Simulation summary

BaSe2Zn (001) (Pnma), 22.8 Å film; r2SCAN meta-GGA; ionization energy: 5.11 eV
Na2O4PTl (100) (I-42m), 11.2 Å film; r2SCAN meta-GGA; ionization energy: 6.00 eV
HfPtS3Se (Pm), 2D sheet, 2 layers; r²SCAN+D3(BJ) (remark: doubtful); ionization energy: 6.41 eV
Cs4O4Ru, (010)-oriented film, about 13 Å thick (on the ordered crystal's own axes), with S for the outermost O; AM05; ionization energy: 1.25 eV
BiRuSb (010) (P21/c), 6.8 Å film; HSE06 hybrid DFT; ionization energy: 4.74 eV
FrGaP (100) (Immm), 3.9 Å film; HSE06 hybrid DFT; ionization energy: 3.86 eV
CsP2RbZn2 (11-20) (P-3m1), 6.1 Å film; HSE06 hybrid DFT; ionization energy: 3.80 eV
BiNaRbTl, (11-20)-oriented film, about 11 Å thick (on the ordered crystal's own axes); HSE12s; ionization energy: 3.10 eV
In2MgSe4 (101) (I-42m), 10.3 Å film; HSE06 hybrid DFT; ionization energy: 6.52 eV
Al4As3GaP2 (11-20) (R3m), 7.9 Å film; HSE06 hybrid DFT; ionization energy: 5.91 eV
IS2SbSr (010) (P21/m), 10.5 Å film; HISS; ionization energy: 6.01 eV
BaCs2I4 (010) (C2/m), 10.1 Å film; DFT-LDA; ionization energy: 5.79 eV